Crystal, System, Method, Remark, Result
reaction Sn(SiH3)3(g) → Sn(SiH3)2(g) + SiH3(g), -, ωB97M-V//ωB97X-D3(BJ), not checked against measurements, 0 K bond dissociation energy 1.99 eV
gas-phase ion-pair dissociation e⁻ + FeI(CO)4 → Fe(CO)4⁺ + I⁻ + e⁻, -, B2GP-PLYP-D3(BJ)//ωB97X-D3(BJ), not checked against measurements; a ground state's spin is unsure, thermochemical reaction threshold ΔE(0 K) 7.00 eV
an isolated pair of neutral Ar and Y atoms, lowest electronic state found, scalar-relativistic r²SCAN, -, energy of the next electron configuration found above the lowest at 0.25 Å separation 0.44 eV; energy of the next electron configuration found above the lowest at 0.3 Å separation 0.32 eV; energy of the next electron configuration found above the lowest at 0.35 Å separation 0.50 eV; energy of the next electron configuration found above the lowest at 0.6 Å separation 0.81 eV; energy of the next electron configuration found above the lowest at 0.7 Å separation 0.05 eV; energy of the next electron configuration found above the lowest at 0.8 Å separation 0.52 eV
clean (100) surface of TiN, "reaction WCl5 → WCl4* + Cl* at a full inhibitor layer of acetylacetone (enol) (bound by Hacac → C5H7O2* + ½ H2; 3.4 per nm²), supercell area 1.78 nm², p_gas = 10 Pa", transition-state theory on rev-vdW-DF2//r²SCAN+rVV10, "not checked against measurements; each molecule is taken to wait as the bound ion; the adsorbed precursor is ionized, so this holds only at about one per cell; the product can fall back, so it assumes a further step that takes 1 s; with estimated vibrations", "log10 of the net rate per site in s⁻¹ at 250 °C, ignoring competing reactions -12.0; log10 of the net rate per site in s⁻¹ at 400 °C, ignoring competing reactions -12.6; log10 of the net rate per site in s⁻¹ at 550 °C, ignoring competing reactions -13.0"
CH3* → CH2* + H* on the Si-terminated CoSi2(111) surface, -, RPBE//rev-vdW-DF2, not checked against measurements, reaction energy with each species adsorbed separately 0.43 eV
intermediate in the aqueous cleavage of the Si-N bond of Si(OH)3-N(SiH3)2 (a cluster model of silicon nitride) by HF with HCl, "3 further explicit waters, etchant at 1 mol/L, its parts already together, associative path; at this point: adduct", B3LYP-D4/C-PCM, -, Si-N bond distance (bond to the leaving group) 2.048 Å; Si–F bond distance (new bond) 1.688 Å; angle subtended at the central atom by the added group and the leaving group 177 °
amorphous Ta2O5, "reaction Ta-O + H2 → Ta-H + H-O of one molecule with one Ta-O bond, at one 2.05 Å bond picked as typical, with the attacked Ta bonded to 6 O, and the leaving O to 3 Ta at angles of 108° and 124° to the bond, with the molecule beside it, before it reacts", r²SCAN+rVV10, a learned potential made the glass, Ta–O distance for the scissile bond (attacked to departing atom) 2.06 Å; internuclear distance r between the target tantalum and the molecule's hydrogen atom that attacks it 3.39 Å; interatomic distance between the reacting molecule's attacking H and the migrating H 0.74 Å; interatomic distance between the departing O and the migrating H 2.37 Å
wurtzite-type AlN with scandium substituted on 25% of the cation sites, "(0001) film, biaxial strain ε = +2%, one Al36Sc12N48 quasirandom cell, no domain walls", r²SCAN, not checked against measurements, "d33,eff of a clamped film along the film normal 13.79 pm/V"